DFT results

We ran PBEsol on r2SCAN geometries on Ag migration by the vacancy mechanism in NiAl (Pm-3m) (on Ni's site, paired with a vacancy of Ni, rich limits set by the pure elements or spontaneous vacancies, ignoring other compounds) (remark: the same calculation in r2SCAN missed its lab check; an upper bound; diffusion in real samples may be far faster) and found that its Q with thermal equilibrium vacancies (Ni-rich limit) is 3.68 eV and its Q with thermal equilibrium vacancies (Al-rich limit) is 2.57 eV.
We ran RPBE on r2SCAN geometries on Ni migration by the vacancy mechanism in TiC (Fm-3m) (on C's site, paired with a vacancy of C, rich limits set by the pure elements or spontaneous vacancies, ignoring other compounds) (remark: the same calculation in r2SCAN missed its lab check; diffusion in real samples may be far faster) and found that its Q with thermal equilibrium vacancies (Ti-rich limit) is 1.92 eV and its Q with thermal equilibrium vacancies (C-rich limit) is 2.42 eV.
When Al migration by the vacancy mechanism in Ti (P63/mmc) (on Ti's site, paired with a vacancy of Ti) is calculated with RPBE on r2SCAN geometries (remark: the same calculation in r2SCAN missed its lab check on differences between solutes), the Q with thermal equilibrium vacancies is 2.93 eV and the diffusion activation energy at constant vacancy concentration is 0.84 eV.
We ran optB86b-vdW on r2SCAN geometries on Mo migration by the vacancy mechanism in RuTi (Pm-3m) (on Ru's site, paired with a vacancy of Ru, rich limits set by the pure elements or spontaneous vacancies, ignoring other compounds) (remark: the same calculation in r2SCAN missed its lab check; an upper bound; diffusion in real samples may be far faster) and found that its Q with thermal equilibrium vacancies (Ru-rich limit) is 6.85 eV and its Q with thermal equilibrium vacancies (Ti-rich limit) is 5.32 eV.